Calculated properties

rev-vdW-DF2 run on Ru(C6H6)(chd) adsorbed on Ru(10-15), chd: 1,3-cyclohexadiene (remark: some starts fell apart, so it may be short-lived) finished: zero-point energy change on adsorption = -0.19 eV, net Bader charge on the adsorbate = -0.60 e, work function change on adsorption (one adsorbate per 1.69 nm²) = -0.88 eV, highest harmonic wavenumber of the adsorbate = 3074 cm-1
scalar-relativistic ωB97M-V run on isolated system of two neutral tellurium atoms, ΔE = E_pair − ΣE_atom, lowest electronic state identified (remark: not checked against measurements) finished: interaction energy (0.8 Å apart) = 780.8 eV, interaction energy (0.9 Å apart) = 497.5 eV, interaction energy (1 Å apart) = 317.5 eV, interaction energy (1.1 Å apart) = 206.1 eV, interaction energy (1.2 Å apart) = 136.6 eV, interaction energy (1.3 Å apart) = 92.11 eV